{"formula": "Ag6 Au1 Ga1", "sg": "P4/mmm, #123", "xc": "r2SCAN", "R(450 nm) [%]": 85, "R(550 nm) [%]": 88, "R(633 nm) [%]": 87, "R(650 nm) [%]": 87}
{"formula": "Se3 Ta2", "sg": "C2/m, #12", "xc": "r2SCAN+rVV10", "R(450 nm) [%]": 30, "R(550 nm) [%]": 38, "R(633 nm) [%]": 34, "R(650 nm) [%]": 33}
{"formula": "Cu2 Ga1 Pt1", "sg": "F-43m, #216", "xc": "r2SCAN", "R(450 nm) [%]": 48, "R(550 nm) [%]": 60, "R(633 nm) [%]": 66, "R(650 nm) [%]": 73}
{"formula": "Hf1 Pd1 Zn4", "sg": "P6/mmm, #191", "xc": "r2SCAN", "R(450 nm) [%]": 44, "R(550 nm) [%]": 53, "R(633 nm) [%]": 53, "R(650 nm) [%]": 53}
{"formula": "Ag4Bi3InS8", "sg": "R-3m", "xc": "r2SCAN", "R(450 nm) [%]": 52, "R(550 nm) [%]": 47, "R(633 nm) [%]": 43, "R(650 nm) [%]": 44}
{"formula": "La1 Mg3 Zn3", "sg": "P6_3/m, #176", "xc": "r2SCAN", "R(450 nm) [%]": 72, "R(550 nm) [%]": 71, "R(633 nm) [%]": 72, "R(650 nm) [%]": 72}
{"formula": "LaZnZr2N4", "sg": "Cmcm", "xc": "r2SCAN", "R(450 nm) [%]": 24, "R(550 nm) [%]": 18, "R(633 nm) [%]": 21, "R(650 nm) [%]": 21}
{"formula": "Ga2 Ni9 Te1", "sg": "P4/mmm, #123", "xc": "r2SCAN", "R(450 nm) [%]": 57, "R(550 nm) [%]": 66, "R(633 nm) [%]": 68, "R(650 nm) [%]": 68}
{"formula": "Al4 Au3 Si1 Sr2", "sg": "P-4m2, #115", "xc": "r2SCAN", "R(450 nm) [%]": 53, "R(550 nm) [%]": 53, "R(633 nm) [%]": 60, "R(650 nm) [%]": 60}
{"formula": "Ba2 Ca1 Pd3 Sb4", "sg": "P-4m2, #115", "xc": "r2SCAN+rVV10", "R(450 nm) [%]": 34, "R(550 nm) [%]": 32, "R(633 nm) [%]": 35, "R(650 nm) [%]": 37}
{"formula": "La3 Pd20 Si6", "sg": "Fm-3m, #225", "xc": "r2SCAN", "R(450 nm) [%]": 41, "R(550 nm) [%]": 48, "R(633 nm) [%]": 53, "R(650 nm) [%]": 53}
{"formula": "Cu3 Li1 Mn1 S4", "sg": "P-43m, #215", "xc": "r2SCAN", "R(450 nm) [%]": 26, "R(550 nm) [%]": 19, "R(633 nm) [%]": 14, "R(650 nm) [%]": 14}
{"formula": "Au1 Mg8 Pt2", "sg": "Immm, #71", "xc": "r2SCAN", "R(450 nm) [%]": 62, "R(550 nm) [%]": 56, "R(633 nm) [%]": 72, "R(650 nm) [%]": 74}
{"formula": "LaPtGe3", "sg": "P2/m", "xc": "r2SCAN", "R(450 nm) [%]": 47, "R(550 nm) [%]": 50, "R(633 nm) [%]": 50, "R(650 nm) [%]": 51}
{"formula": "Au2GaGe", "sg": "R3m", "xc": "r2SCAN", "R(450 nm) [%]": 76, "R(550 nm) [%]": 81, "R(633 nm) [%]": 83, "R(650 nm) [%]": 83}
{"formula": "Pd2SnGe", "sg": "Pmn21", "xc": "r2SCAN", "R(450 nm) [%]": 59, "R(550 nm) [%]": 60, "R(633 nm) [%]": 59, "R(650 nm) [%]": 59}
{"formula": "HfTi3Pd12", "sg": "P4/mmm", "xc": "r2SCAN", "R(450 nm) [%]": 57, "R(550 nm) [%]": 66, "R(633 nm) [%]": 65, "R(650 nm) [%]": 64}
{"formula": "Ba8 Cu3 In4 N5", "sg": "Immm, #71", "xc": "r2SCAN+rVV10", "R(450 nm) [%]": 39, "R(550 nm) [%]": 41, "R(633 nm) [%]": 40, "R(650 nm) [%]": 41}
{"formula": "V3Cr2Ni", "sg": "P4/mmm", "xc": "r2SCAN", "R(450 nm) [%]": 60, "R(550 nm) [%]": 54, "R(633 nm) [%]": 54, "R(650 nm) [%]": 54}
{"formula": "Ca2Pt5Au5", "sg": "Pmmm", "xc": "r2SCAN", "R(450 nm) [%]": 54, "R(550 nm) [%]": 59, "R(633 nm) [%]": 60, "R(650 nm) [%]": 60}
{"formula": "Ge1 Pt2 Sr2", "sg": "C2/c, #15", "xc": "r2SCAN", "R(450 nm) [%]": 46, "R(550 nm) [%]": 51, "R(633 nm) [%]": 54, "R(650 nm) [%]": 54}
{"formula": "Sc6NbTe2", "sg": "P-62m", "xc": "r2SCAN", "R(450 nm) [%]": 41, "R(550 nm) [%]": 52, "R(633 nm) [%]": 58, "R(650 nm) [%]": 59}
{"formula": "Al1 Au2 Pd8", "sg": "C2/m, #12", "xc": "r2SCAN", "R(450 nm) [%]": 58, "R(550 nm) [%]": 63, "R(633 nm) [%]": 66, "R(650 nm) [%]": 66}
{"formula": "Ca1 Cu1 Sn1", "sg": "P-6m2, #187", "xc": "r2SCAN", "R(450 nm) [%]": 55, "R(550 nm) [%]": 48, "R(633 nm) [%]": 58, "R(650 nm) [%]": 62}